Task: estimate the r2SCAN-D4//ωB97X-D3(BJ) result for the gas-phase dissociative electron attachment e⁻ + AlCl2(dmp) → AlCl(dmp)⁻ + Cl (dmp: 3-dimethylaminopropyl) (remark: not checked against measurements).
Answer: thermodynamic threshold (T = 0 K) 4.76 eV

Q: What does ωB97M-V//ωB97X-D3(BJ) give for gaseous ScCp2 (name: bis(cyclopentadienyl)scandium) (remark: not checked against measurements)?
A: The ionization energy without geometry relaxation is 5.27 eV and the adiabatic ionization potential is 5.19 eV.

Task: estimate the r2SCAN+rVV10 result for a slab model of the orthorhombic Pca21 HfO₂ (001) surface (free-standing, 3 cation layers) (polar along c, both faces bare) (remark: the same calculation in HSE06 missed its lab check; it may have no barrier to the lower form; only metastable; the k-mesh can miss a band edge).
Answer: ionisation energy from the bulk band edge (polarisation's positive face) 6.35 eV and bulk-referenced IP on the negative side of the polarization 8.98 eV

Q: What does rev-vdW-DF2 give for Al(CH₃CH(CH₃)O)I(ads) → Al(CH₃CH(CH₃)O)(ads) + I(ads) on γ-TiAl(110) (Al termination) (remark: this method puts whole depositions too far uphill)?
A: The reaction energy at infinite separation of the adsorbed species is 0.71 eV.

Task: estimate the HISS result for (O₂)_i in amorphous In–Ga–Zn–O (In:Ga:Zn = 1:4:1) (at the edge of a void, where it stays an S = 1 O₂ molecule at net charge 0, neither O attached to a metal atom) (remark: a learned potential made the glass; not checked against measurements, and a related check on crystals missed; one site in one model).
Answer: U_eff 0.56 eV

Task: estimate the HSE06 on r2SCAN geometries result for aluminum-doped 4H-SiC (P6_3mc) containing 3.0×10²¹ cm⁻³ of substitutional Al_Si (6.25% of that sublattice) (ordered neutral h-site dopants, 4 C neighbors, undoped-host lattice (r2SCAN), site sym. 3m, w/o SOC) (remark: this method missed its lab check; another form is close in energy, and other methods may prefer it).
Answer: c-axis optical effective mass of the pure host with the Fermi level rigidly shifted to give the same hole density 1.03 m0 and hole optical effective mass perpendicular to c from the rigid bands of the pristine host at equal carrier density 1.12 m0

Q: What does PBEsol ΔSCF on r2SCAN+rVV10 geometries give for a C atom (in C2H8NOSi; bonded to 3 H and N; one of 2 alike) of the adsorbed product of the step O-SiH(NMe2)2* + H2O → O-SiH(NMe2)(OH)* + HNMe2 (earlier: SiH(NMe2)3 binds at O-H and loses NMe2 as HNMe2) on α-cristobalite SiO2(101) with 4.9 single silanols per nm² (coverage 0.61 per nm²) (remark: its lab check passed, but had no case like this; the product may have lower forms)?
A: The C 1s XPS binding energy referred to the vacuum level of the surface before adsorption and calibrated to a single measured peak is 291.24 eV.

Task: estimate the rev-vdW-DF2 result for δ-Ni₂Si(100) slab (cell axes b < a < c) with Ni termination and a NO adsorbate layer (supercell area of 1.05 nm²) (remark: not checked against measurements).
Answer: E_ads per adsorbate at 1.0 nm⁻² (average, negative = bound) -2.17 eV, E_ads per adsorbate at 3.8 nm⁻² (average, negative = bound) -2.21 eV, E_ads per adsorbate at 4.8 nm⁻² (average, negative = bound) -2.09 eV, E_ads per adsorbate at 5.7 nm⁻² (average, negative = bound) -1.99 eV, E_ads per adsorbate at 7.6 nm⁻² (average, negative = bound) -1.88 eV and E_ads per adsorbate at 9.6 nm⁻² (average, negative = bound) -1.75 eV

Q: What does a mean-field microkinetic model on r2SCAN+rVV10//rev-vdW-DF2 (worse than guessing on published processes) give for thermal ALD of Ru on Ru(0001) from Ru(EtCp)(dmpd), then HI, then H2 (doses: 10 Pa for 2 s then 100 Pa for 10 s then 100 Pa for 10 s, with 5 s purges, dmpd: 2,4-dimethylpentadienyl) (remark: this model missed its lab check; the model has no sink for the precursor's carbon, so any that stays limits growth; no growth of Ru, with solid C favoured; that may be false, as this functional puts deposition too far uphill)?
A: The net growth per cycle (GPC) of Ru at 100 °C is 0.00 atoms/nm² and the net growth per cycle (GPC) of Ru at 200 °C is 0.00 atoms/nm².

Task: estimate the LAK on r2SCAN geometries result for an O atom (bonded to 2 In and 2 Zn; 2.90 Å from the defect) at an O vacancy holding one H (charge -1; as H on metal; the missing O was bonded to 1 In and 3 Zn; nearest metals Zn at 1.9 Å, Zn at 2.0 Å, Zn at 2.1 Å, In at 2.1 Å and Zn at 3.0 Å) in amorphous indium-zinc oxide (1:3 In:Zn) (remark: such values missed their lab check; a learned potential made the glass; it may ionize in a larger cell; metals trap two of the electrons, and in HSE06 such forms are almost never as stable as charge +1).
Answer: ¹⁷O C_Q -2.46 MHz

Task: estimate the DD-PBE0 on HSE06 geometries result for N on O's site in anatase TiO2 (I41/amd) (charge 0, spin 1/2, about C2v symmetry, nucleus: Ti with 5 O at 1.92 to 2.00 Å and 1 N at 2.07 Å, 2.07 Å from the atom with the most spin) (remark: this charge is never the stable one).
Answer: isotropic hyperfine parameter a for ⁴⁷Ti 3.16 MHz, axial component of the ⁴⁷Ti hyperfine tensor, (A∥ − a_iso)/2 -0.47 MHz, ⁴⁷Ti quadrupolar coupling constant -6.15 MHz and spin density integrated over the atom's Voronoi cell 0.008 electrons

Task: estimate the RPBE-D3//r2SCAN+rVV10 result for C2H4 adsorbed on fluorinated β-Ga2O3(010), with 2.9 terminal F and 8.7 bridging F per nm² (coverage 0.73 per nm², intact) (remark: not checked against measurements; the surface is metastable, as it has a lower form; a bond of the surface opens).
Answer: binding energy to the surface (negative if bound) -0.50 eV

Task: estimate the ωB97M-V/C-PCM//B3LYP-D4 result for the aqueous cleavage of the Zn-O bond of Zn(OH)(H2O)2-OZn(OH)(H2O)2 (a cluster model of an oxide of In, Ga, Zn or Sn, such as IGZO or ITO) by acetic acid (3 further explicit waters, etchant at 1 mol/L, a path on which the metal first binds the new group) (remark: this method missed its lab check; the change with temperature is unreliable; the metal has fewer neighbors than in many solids, so may react far more easily than its film; the metal may hold too few waters; ωB97M-V's barriers on metals are below measured ones; forms with a further bridge, which can be much lower, were left out).
Answer: base-10 logarithm of the per-bond Eyring rate in s⁻¹ at 80 °C and an etchant concentration of 1 mol L⁻¹ 8.1

Task: estimate the r2SCAN+rVV10 result for the reaction SiMe3(NMe2) → SiMe3* + NMe2* (dissociative adsorption) on bare Cu(110) (1.08 nm² cell) (remark: this method missed its lab check on barriers; a lower path may exist).
Answer: barrier height referenced to the adsorbed state 1.49 eV, transition-state energy relative to the separated reactants 0.19 eV, reverse activation energy 1.32 eV and maximum uphill energy along the reaction pathway, from any state to any later one 1.49 eV

Task: estimate the DD-RSH-CAM result for Zn_Sr in tausonite (strontium titanate) (remark: the carriers may be the host's own; a charge may not be stable).
Answer: (+2/0) thermodynamic transition level above the valence band edge 1.34 eV and (+2/0) thermodynamic transition level below the conduction band edge 2.92 eV

Task: estimate the transition-state theory on rev-vdW-DF2//r2SCAN+rVV10 (no better than guessing on published processes) result for the initial uptake of tricarbonyl(trimethylenemethane)ruthenium after the inhibitor butylamine (100 Pa; a full layer wherever it stays) on uncovered TiN(100) compared with amorphous SiO₂ having an OH density of 4.1 nm⁻² (p_precursor = 10 Pa) (remark: this method missed its lab check on sticking probabilities; first steps on ideal surfaces, not a film's selectivity; one patch of a glass that a learned potential made; the limits are for a further step that takes 1 s or no time; the reference surface relaxed to a lower form; the slab has a lower form; this approach missed its lab check on selectivity; uptake on TiN(100) may be too low).
Answer: lower limit of log10 of the uptake rate on TiN(100) over that on SiO₂ at 250 °C -35.3, lower limit of log10 of the uptake rate on TiN(100) over that on SiO₂ at 350 °C -29.7, upper estimate of the log10 relative uptake rate, TiN (100) versus SiO₂, at 250 °C -32.9 and upper estimate of the log10 relative uptake rate, TiN (100) versus SiO₂, at 350 °C -25.7

Q: What does r2SCAN + spin-orbit coupling + Boltzmann transport with a constant mean free path give for LuPd2Si2 (I4/mmm) (r2SCAN structure) (remark: not checked against measurements)?
A: The orbital MR (B ⊥ I, Bλ = 100 T nm, three-axis average) is 0.68 %, the orbital MR (B ⊥ I, Bλ = 1000 T nm, three-axis average) is 26 %, the relative resistivity change from orbital motion in a longitudinal magnetic field, averaged over three axes at Bℓ = 100 T nm is 0.28 % and the relative resistivity change from orbital motion in a longitudinal magnetic field, averaged over three axes at Bℓ = 1000 T nm is 13 %.

Task: estimate the r2SCAN-D4//ωB97X-D3(BJ) result for H⁻ formation from gaseous GeH(NH₂)₃ by electron-induced ion-pair dissociation, leaving Ge(NH₂)₃⁺ (remark: not checked against measurements).
Answer: thermodynamic threshold (T = 0 K) 8.76 eV

Q: What does r2SCAN+rVV10 give for the reaction GaH(g) + NH2* → NH(GaH2)* (insertion in a surface bond) at a surface In atom on otherwise H-covered InN(0001) (H on three top atoms in four, a neighbouring In bears H, 1.30 nm² cell) (remark: the surface rearranged as it relaxed)?
A: The q_B(reacting N, TS) is -1.34 e, the q_B(reacting H, TS) is -0.12 e and the q_B(reacting Ga, TS) is 1.25 e.

Q: What does ωB97X-D3(BJ) give for gaseous ZnEtBr⁻ (doublet, anion of: bromo(ethyl)zinc)?
A: The Hirshfeld charge on Zn is -0.03 e, the Hirshfeld charge of the ethyl ligand is -0.43 e, the Hirshfeld charge on Br is -0.54 e, the spin population (Hirshfeld) of the zinc atom is 0.74, the Hirshfeld spin on the Et ligand is 0.17 and the spin population (Hirshfeld) of the bromine atom is 0.08.

Q: What does optB88-vdW//rev-vdW-DF2 give for *CH₃CH₂CH → *CH₃CH₂C + *H on theta-CuAl₂(001) (Al-terminated) (remark: the same calculation in rev-vdW-DF2 missed its lab check; the surface itself rearranges)?
A: The reaction barrier measured from the adsorbed reactant is 1.35 eV.

Q: What does RPBE//rev-vdW-DF2 give for the reaction Al(N(CH3)2)3* + RhCl3* → Al(N(CH3)2)3Cl* + RhCl2* on Al/Rh-terminated RhAl(110) (remark: this method puts whole depositions too far uphill)?
A: The reaction energy at infinite separation of the adsorbed species is -0.34 eV.

Task: estimate the r²SCAN result for an O atom (bonded to 2 In and 2 Zn at 1.97 to 2.41 Å) in amorphous In-Ga-Zn oxide (In:Ga:Zn = 5:1:6) (defect-free, quenched sample 4) (remark: such values missed their lab check; a learned potential made the glass).
Answer: ¹⁷O C_Q 3.31 MHz and quadrupolar asymmetry 0.55

Q: What does r2SCAN+rVV10 give for the reaction Mo(CO)6 → MoC6O6(NH2)* (in which the surface's Si-N bond parts, with what it took from the surface in brackets) at a full inhibitor layer of butylamine (bound by BuNH2 → C4H11N*; 1.7 per nm²), less one molecule per cell, on amorphous Si₃N₄ with 4.3×10¹⁴ cm⁻² NH₂ and 4.3×10¹⁴ cm⁻² NH (surface cell area 1.16 nm²) (remark: one patch of a glass that a learned potential made; the slab has a lower form)?
A: The QTAIM charge of the reacting Si atom at the transition state is 3.14 e, the QTAIM charge of the reacting N atom at the transition state is -1.28 e, the QTAIM charge of the reacting C atom at the transition state is 0.93 e and the QTAIM charge of the reacting O atom at the transition state is -1.29 e.

Q: What does r2SCAN with semicore states give for an O atom (bonded to 3 In at 2.09 to 2.30 Å) in amorphous 10:1:1 indium-gallium-zinc oxide (pristine structure from quench run 4) (remark: such values missed their lab check; a learned potential made the glass)?
A: The ¹⁷O C_Q is 5.03 MHz.

Q: What does LAK on r2SCAN geometries give for an O atom (bonded to 1 In and 2 Ga at 1.85 to 2.22 Å) in amorphous 1:2:1 indium-gallium-zinc oxide (pristine structure from quench run 2) (remark: such values missed their lab check; a learned potential made the glass)?
A: The ¹⁷O C_Q is 5.99 MHz.

Task: estimate the rev-vdW-DF2 result for the reaction MoO2Br2(g) + 3 SiH4(g) → Mo(s) + SiBr2(g) + 2 SiH3OH(g) + 2 H2(g) (remark: this method missed its lab check, putting depositions too far uphill).
Answer: ΔE_el for the reaction -0.86 eV, Gibbs reaction energy at 200 °C, all gases at 1 bar each -1.48 eV, Gibbs reaction energy at 300 °C, all gases at 1 bar each -1.63 eV and Gibbs reaction energy at 400 °C, all gases at 1 bar each -1.79 eV

Task: estimate the r2SCAN+rVV10//rev-vdW-DF2 result for Mo(NH)(OH)Cl₂* → Mo(OH)Cl₂* + NH* on the Mo/N-terminated β-Mo₂N(001) surface (remark: the same calculation in rev-vdW-DF2 missed its lab check; the program warned about an electronic state).
Answer: reaction barrier measured from the adsorbed reactant 1.44 eV

Task: estimate the r²SCAN result for Nᵢ in IGZO (P2/m) (+3 charge state, Ga and Zn arranged in ordered rows).
Answer: average partial charge from Bader analysis of 2 oxygen atoms 1.3 Å away from the defect center -0.70 e, atoms-in-molecules (AIM) charge of one indium atom 2.3 Å from the defect's center 1.96 e, atoms-in-molecules (AIM) charge of one gallium atom 2.5 Å from the defect's center 1.91 e, average partial charge from Bader analysis of 2 oxygen atoms 2.6 Å away from the defect center -1.26 e, average partial charge from Bader analysis of 2 oxygen atoms 3.0 Å away from the defect center -1.27 e and atoms-in-molecules (AIM) charge of one zinc atom 3.0 Å from the defect's center 1.32 e

Task: estimate the ωB97M-V/SMD//B3LYP-D4 result for the intermediate in the aqueous cleavage of the In-O bond of In(OH)2(H2O)-OIn(OH)2(H2O) (a cluster model of In2O3) by two HF (3 further explicit waters, etchant at 1 mol/L, its parts already together, a path on which the metal first binds the new group; at this point: with the bond whole and a new group other than water on the metal).
Answer: WBI of the In–O bond to the leaving group 0.32, IAO atomic charge at the In centre 1.61 e, IAO partial charge of the leaving oxygen atom -0.87 e and In-F WBO (newly formed bond) 0.45

Q: What does HSE give for wurtzite-type AlN with zinc substituted on 4.17% and silicon on 4.17% of the cation sites (0 GPa, Al₄₄Zn₂Si₂N₄₈ quasirandom supercell, single configuration) (remark: not checked against measurements)?
A: The lattice constant a is 3.103 Å and the c is 4.976 Å.

Task: estimate the r2SCAN ΔSCF on r2SCAN+rVV10 geometries result for an Al atom (bonded to 2 C and Cl, and to O of the surface) of intact adsorbed AlMe2Cl on bare MgO(100) surface (surface coverage 0.71 nm⁻²) (remark: its lab check passed, but had no case like this; its calibration, in a metal, may not carry over).
Answer: Al 2p3/2 XPS binding energy referred to the vacuum level of the surface before adsorption and calibrated to a single measured peak 77.61 eV